Computed values

Calculations on ScSrF₅ (P1̄, no. 2) (in the SrAuF₅ lattice) with DFT-PBEsol (remark: without LO-TO splitting) yield a highest Γ-point phonon frequency of 547 cm-1.

With DFT-r2SCAN, we obtain for Ni₂Fe₃Ta (Fmm2, no. 42) a ρ of 10.11 g/cc, an average distance from each atom to its closest neighbor of 2.411 Å, a unit-cell parameter a of 4.696 Å, a lattice parameter b of 8.136 Å, a c-axis lattice parameter of 8.013 Å and a mean Fe-site bond distance (CN = 15) of 2.794 Å.

Calculations on CmPt2 (Fd-3m) with DFT-PBEsol (remark: doubtful) yield a spin polarization around the Fermi energy of -5.76 %.

With PET-MAD-S 1.6 (machine-learned potential), we obtain for Pt₅ScSi (P4/mmm, no. 123) a ΔEf of -1.0 eV per atom.